| crystal | system | theory | remark | ε(0/-1) − E_VBM, 4H-SiC [eV] | EC − E(0/-1) for 4H-SiC [eV] | thermodynamic transition level ε(0/-1) relative to the valence band maximum of amorphous SiO2 [eV] | (0/-1) charge transition level below the CBM of amorphous SiO2 [eV] |
|---|---|---|---|---|---|---|---|
| •C≡Si3 defect near the interface of SiO2 on polar-face 4H-SiC in model 2 | 0.9 Å deep in 4H-SiC, interface 2, C-face (000-1) 4H-SiC/SiO2 | HSE06 | one site in one model; this method failed its lab check | 1.78 | 1.36 | 4.50 | 2.97 |